Computed values

r2SCAN meta-GGA gives ScAu₂FeO₄ in No. 12 ((001) plane strained biaxially by +1%) a unit cell dimension a of 5.537 Å, a cell parameter along the b axis of 3.174 Å, a lattice parameter c of 12.14 Å, a ρ of 8.693 g/cc, an avg. NN distance r_NN of 2.054 Å and a minimum distance from Fe to its nearest neighbors of 2.069 Å. MS2 gives orthorhombic Cu₂GeSe₃ in No. 44 a density of states N(E) averaged over approximately E_F ± 0.2 eV of 0.131 states/eV per atom. SevenNet-0 (machine-learned potential) gives TiAgAl₂ in No. 123 (under 1.5 GPa) a mean atomic volume of 16 Å³ per atom. rSCAN gives LiLaAg₂ in No. 123 (under uniaxial strain of +0.8% in the [110] direction) a density of states N(E) averaged over approximately E_F ± 0.2 eV of 0.642 states/eV per atom, an average band velocity magnitude at E_F of 5.303 10⁵ m/s, an energy difference ΔE with respect to the unstrained lattice of 0.091 meV per atom and a uniaxial stress σ (positive in tension) of 0.183 GPa. DFT (PBEsol) gives ScLuTa₂O₈ in No. 3 a calculated band gap of 4.1 eV. DFT (PBE) gives CuH₂AsO₄ in No. 33 (under uniaxial strain of -1% in the [010] direction) a longest O bond length in the first coordination shell of 1.714 Å and an average lateral strain of 0.293 %. DFT-LDA predicts that CrSb in No. 194 (under 7.5 GPa) has a density of states N(E) averaged over approximately E_F ± 0.2 eV of 0.673 states/eV per atom, an average band velocity magnitude at E_F of 3.424 10⁵ m/s, a spin polarization near E_F of 22.34 % and a maximum site-projected spin moment of 2.113 μB. In the lab, CrSb (hexagonal, P63/mmc) at ambient pressure shows an ordered moment of 2.7 μB (for Cr, neutron diffraction). DFT (PBE) gives HgSnSe₂ in No. 166 (fixed PbSnSe₂ cell) an avg. NN distance r_NN of 3.060 Å and an average distance from the Hg site to its 6 nearest neighbors of 3.089 Å. r2SCAN meta-GGA gives B11 TiAg in P4/nmm a unit cell dimension a of 2.901 Å, a lattice parameter c of 8.146 Å, a ρ of 7.543 g/cc, an avg. NN distance r_NN of 2.846 Å, a minimum distance from Ag to its nearest neighbors of 2.901 Å and a longest Ag bond length in the first coordination shell of 2.928 Å. In experiments on TiAg (P4/nmm), a = 4.11 Å (tP4). LAK gives WO₃ in No. 221 (remark: doubtful: it includes the strain energy of another functional's geometry) an E − E(Im3̄) of 0.28 meV per atom. DFT (PBE) gives CuInSe₂ in No. 194 a softest optical mode frequency at q = 0 (negative if unstable) of 10.61 cm⁻¹. DFT (PBE) predicts that Ta₂W₃C₂N₃ in No. 156 (remark: doubtful: it includes the strain energy of another functional's geometry) has an enthalpy of formation of -0.6 eV per atom.